Simulation summary

ScPdZn2 (Cmcm) / r2SCAN / net spin moment 0.0 μB per atom